Computed values

## TiAuSi₂ [P4/mmm]
SevenNet-0 (machine-learned potential) results
remark: doubtful: it relaxed to a cell whose proportions differ from the given one's by over 8%
E_f: -0.29 eV/atom

## Pt₃Ni₂Cu [P4/mmm]
vdW-DF-C09 results
remark: doubtful: it includes the strain energy of another functional's geometry
E_f: -0.09 eV/atom

## Mg₄Zn₃In [P4/mmm]
r2SCAN results
E_f: -0.06 eV/atom

## Ba₃IrO₆ [C2/m]
PBEsol results
remark: not the ground state
E_f: -2.08 eV/atom

## Ca₆SeS₅ [P6̄2m]
WC results
remark: doubtful: it includes the strain energy of another functional's geometry
E_f: -2.10 eV/atom

## hR24-tungsten triboride
LAK results
E_f: -0.28 eV/atom

## ordered Zn₀.₂₅Cd₀.₇₅Sb₂ [P1]
HSE06 results
E_f: -0.09 eV/atom

## CdGa4Bi4S [R3m]
MACE-MPA-0 (machine-learned potential) results
E_f: -0.10 eV/atom